First-principles data

HSE06-D3(BJ)//r2SCAN+rVV10 predicts that the reaction O-H* + Ru(tmm)(CO)3 → O-Ru(CO)3(tmm·H)* (Ru(tmm)(CO)3 = tricarbonyl(trimethylenemethane)ruthenium) at a full inhibitor layer of bis(dimethylamino)dimethylsilane (bound by SiMe2(NMe2)2 + H* → SiC4H12N* + C2H7N; 2.3 per nm²), less one molecule per cell, on hydroxylated (-111) surface of monoclinic ZrO2, with 4.5 bridging OH groups per nm² (1.33 nm² supercell) (remark: not checked against measurements) has an ETS relative to the separated reactants of 0.37 eV, an activation barrier from the adsorbed state of 1.42 eV, a shift of the transition-state energy by the inhibitor, inhibited less uninhibited surface, each at its best site of 0.19 eV and a reaction energy with the products still adsorbed, referenced to the separated reactants of -0.26 eV.
DFT-PBEsol gives rutile TiO2 ((100) film strained 25% of the way to the lattice of IrO2, space group P42nm, the ideal rutile cell's axes) (remark: the same calculation in PBEsol on the r2SCAN+rVV10 structure missed its lab check) an optical dielectric constant ε_opt (E ∥ a) of 7.39, a high-frequency dielectric constant along b of 7.37 and a clamped-ion dielectric constant in the c direction of 8.47.
DFT-r2SCAN predicts that Ga migration by the interstitial mechanism in hexagonal La2O3 (P-3m1) (path: the lowest for long-range travel within one plane, charge +1) (remark: a rival form or path lies close; it may have changed its form; not checked against measurements) has an activation energy for migration under +2% biaxial strain in the (001) plane of 1.488 eV.
PBEsol ΔSCF on r2SCAN+rVV10 geometries gives a surface W atom (bonded to H and 10 W; level with the adsorbate-free surface's top heavy atom; one of 2 alike) beside reacted SiHMe3 (split into C3H9Si (on W) and H (on W)) on bare W(110) slab (surface coverage 0.88 nm⁻²) (remark: its lab check passed, but had no case like this; other products may be lower) a W 4f7/2 binding energy (referenced to the Fermi level, calibrated to one measured line) of 31.20 eV and a W 4f7/2 chemical shift referenced to the substrate's own W 4f7/2 line of -0.19 eV.
DFT-PBEsol predicts that a (3 5 4)-oriented surface of elemental rhodium (Rh) (Fm-3m) (off-cut from (111), not reconstructed) (remark: not checked against measurements) has a work function φ of 5.01 eV. Measurements on Rh (fcc, Fm-3m) find a work function of 4.8 eV (photoelectric).
LAK on r2SCAN geometries predicts that a Ga atom (neighbours O at 1.87, 1.89, 1.91, 1.95 and 1.96 Å; nearest metal Ga at 2.89 Å; 2.53 Å from the defect) at interstitial H (charge 0; as unbonded H; nearest metals Ga at 2.4 Å, Ga at 2.4 Å, Ga at 2.5 Å, Ga at 2.7 Å and Ga at 3.0 Å) in glassy Ga2O3 (remark: a learned potential made the glass; the isotropic part lacks core polarization; this form is never the stable one in HSE06) has a ⁶⁹Ga Fermi-contact hyperfine constant of -34.4 MHz, a principal hyperfine parameter Aii(⁶⁹Ga), smallest by absolute value of -33.5 MHz, an intermediate-magnitude principal value of the ⁶⁹Ga hyperfine tensor of -33.9 MHz and a principal ⁶⁹Ga hyperfine coupling constant of largest magnitude of -35.7 MHz.
PBE0-D3(BJ)//ωB97X-D3(BJ) gives the gas-phase dissociative electron attachment e⁻ + PMe2(OSiMe3) → PMe(OSiMe3) + CH3⁻ (remark: not checked against measurements) a thermochemical onset at 0 K of 3.05 eV.
DFT-r2SCAN gives Ta_Al in aluminium nitride (AlN) (lowest-energy structure taken separately for each charge) (remark: not checked against measurements) a minimum eigenvalue of the elastic dipole tensor P(q = +2), electron chemical potential at the VBM (positive for a defect that expands the host) of 3.9 eV, a median eigenvalue of Pij for q = +2 and EF = Ev (positive = lattice expansion) of 3.9 eV and a P1 in the +2 charge state for EF = Ev (elastic dipole principal values ordered P1 ≥ P2 ≥ P3, positive for dilatation of the crystal) of 17.0 eV.
rev-vdW-DF2 predicts that cyclo[CH2CH2CH2CH2CH2CH]* → cyclo[CH2CH2CH2CH2CHCH]* + H* on Ru(10-11) (remark: this method missed its lab check) has an Ea from the adsorbed reactant of 0.29 eV.
optB88-vdW//rev-vdW-DF2 gives a layer of adsorbed CO on Si-terminated hexagonal MoSi2(10-11) (surface cell area 1.07 nm²) (remark: not checked against measurements; the surface itself rearranges; at best metastable in rev-vdW-DF2) an integral adsorption energy per adsorbate at 13.1 nm⁻² (negative if bound) of -0.52 eV.
LAK on r2SCAN geometries predicts that an O atom (bonded to 2 Ga and 1 Zn; 3.29 Å from the defect) at an O vacancy (charge +2; the missing O was bonded to 2 Ga and 1 Zn; nearest metals Zn at 2.7 Å, Ga at 2.7 Å, Ga at 3.1 Å, Zn at 3.7 Å and Ga at 3.8 Å) in amorphous Ga-Zn mixed oxide with a molar Ga-to-Zn ratio of 1:1 (remark: such values missed their lab check; a learned potential made the glass) has a C_Q(¹⁷O) of 5.91 MHz.
ωB97M-V/SMD//B3LYP-D4 gives the aqueous-phase reaction of H2SO4 with In(OH)2(AsH2)(H2O) to form S(O)2(OH)(OIn(OH)2(H2O)) and AsH3 (in pure water, 1 M undissociated molecules, continuum solvation only) (remark: checked against only a few measurements) a reaction free energy at 25 °C of -45.5 kJ mol⁻¹ and an electronic energy difference ΔEel (products minus reactants) of -57.5 kJ mol⁻¹.
DFT-r2SCAN predicts that HfO2 (polar orthorhombic Pca2₁) doped with Lu on 6.25% of the cation sublattice and charge-balanced by vacancies on 1.56% of O sites (zero stress, one Hf30Lu2O63 SQS supercell, best unconstrained minimum-energy path found for switching 32 f.u.) (remark: not checked against measurements) has a ferroelectric switching energy barrier of 58.0 meV per formula unit.
DFT-r2SCAN gives a Zn atom (bonded to 4 O; 3.82 Å from the defect) at interstitial H (charge +1; as a hydroxyl; nearest metals Ga at 2.4 Å, Zn at 2.4 Å, Zn at 2.4 Å, Zn at 2.7 Å and Zn at 2.9 Å) in amorphous Ga-Zn oxide (Ga:Zn = 1:2) (remark: not checked against measurements; a learned potential made the glass; includes a lasting rearrangement of the glass; without the cell's charged background, about 0.2 eV higher per unit of positive charge; with the core hole its sign may differ) a Zn 1s XPS binding energy shift (initial-state approximation) referenced to the mean of all Zn sites in the defect-free film of -0.02 eV and a defect-induced initial-state shift in the Zn 1s binding energy of the same atom of -0.16 eV.
PBEsol on r2SCAN geometries gives one impact of a neutral 5 eV F atom on pristine (-111) facet of m-HfO2 (incident along the normal, on a line that passes 0.80 Å from O 1.2 Å below the top and 1.59 Å from Hf 1.2 Å below the top, slab at 0 K) (remark: not checked against measurements; one trajectory, not a mean) a lasting energy change (of the relaxed slab holding the F and whatever left it, at rest, over the untouched slab and the free projectile) of -3.17 eV.
r2SCAN ΔSCF on r2SCAN+rVV10 geometries predicts that an N atom (bonded to O, and to 3 Mo of the surface) of intact adsorbed NO on 0.5 ML O(3-fold hollow)/Mo(110)-(2×1) (surface coverage 0.89 nm⁻²) (remark: a bond of the surface opens) has a N 1s binding energy (referenced to the Fermi level, calibrated to one measured line) of 398.20 eV.
CCSD(T)//PBE0-D3(BJ) gives the gas-phase reaction NHI2 → NHI + I (remark: not checked against measurements) an enthalpy of bond dissociation at 298 K of 135.6 kJ mol⁻¹.
r2SCAN+rVV10 predicts that ZrO2 (polar orthorhombic Pca2₁) doped with Ca on 3.12% of the cation sublattice and charge-balanced by vacancies on 1.56% of O sites ((001) film, +1% epitaxial strain, one Zr31CaO63 SQS supercell) has a Ca effective coordination number of 6.0, a mean bond length around Ca of 2.312 Å, a Zr effective coordination number of 6.6, a mean bond length around Zr of 2.149 Å, an O effective coordination number of 3.4 and a mean bond length around O of 2.151 Å.
transition-state theory on rev-vdW-DF2//r2SCAN+rVV10 gives the reaction O-H* + HfCpCl3 → O-HfCl3* + CpH (HfCpCl3 = trichloro(cyclopentadienyl)hafnium) on a-Ta2O5 with a surface OH coverage of 4.7 per nm² (1.27 nm² supercell, gas pressure 10 Pa) (remark: this method missed its lab check on sticking probabilities; includes a surface proton's move; one patch of a glass that a learned potential made; other bonds change too; the slab has a lower form; with estimated vibrations) a log10 of the rate constant from the adsorbed state in s⁻¹ at 250 °C of 0.4.
DFT-r2SCAN gives a Ga atom (bonded to 4 O; 2.23 Å from the defect) at interstitial H (charge -1; as H on metal; nearest metals Zn at 1.7 Å, Zn at 1.7 Å, Ga at 2.2 Å, In at 2.8 Å and In at 3.0 Å) in amorphous InGaZnO4 (remark: such values missed their lab check; a learned potential made the glass; usually not the lowest form at this charge) a ⁷¹Ga quadrupolar coupling constant C_Q of -13.1 MHz and an asymmetry parameter of the nuclear quadrupole interaction of 0.76.
rev-vdW-DF2//r2SCAN+rVV10 predicts that Mo(CO)6 adsorbed on a full inhibitor layer of benzotriazole (bound by benzotriazole + OH* → C6H4N3* + H2O; 2.1 per nm²) on amorphous SiO2 with 4.1 OH per nm² (1.45 nm² cell) (remark: not checked against measurements; one patch of a glass that a learned potential made; the slab has a lower form) has a molecular adsorption energy, E(surface + molecule) − E(surface) − E(molecule) of -0.58 eV.
r2SCAN+rVV10 predicts that one Sn atom on free-standing monolayer h-BN with a 21.8° tilt boundary of pentagons and heptagons, with B-B bonds (at the transition state for passing through) has a deformation energy, E_def, of the 2D sheet of 10.67 eV.
DFT-r2SCAN predicts that the 19 O atoms (those within 4 Å of the defect) at an O vacancy holding one H (charge -1; as H on metal; the missing O was bonded to 3 In and 1 Ga; nearest metals Ga at 1.7 Å, In at 1.8 Å, In at 2.5 Å, Ga at 3.6 Å and Ga at 3.7 Å) in amorphous In-Ga mixed oxide with a molar In-to-Ga ratio of 1:1 (remark: not checked against measurements; a learned potential made the glass; metals trap two of the electrons, and in HSE06 such forms are almost never as stable as charge +1; without the cell's charged background, about 0.2 eV higher per unit of positive charge) has a mean initial-state ΔEB(O 1s) relative to the same atoms with no defect of -0.04 eV.
CCSD(T)//ωB97X-D3(BJ) gives dissociative electron ionisation of an isolated CHF=CH molecule into F⁺, neutral C2H2 and 2 outgoing electrons (parent molecule: 2-fluorovinyl radical) (remark: not checked against measurements) a thermochemical onset at 0 K of 19.19 eV.